Computed values

Cu4ZnCdGe2S2Se6 in No. 8, at 4.5 GPa / DFT-PBEsol / cell volume per atom 20 Å³/atom
CdHgSSe in No. 160 / DFT-HSE06 / theoretical electronic band gap 0.7 eV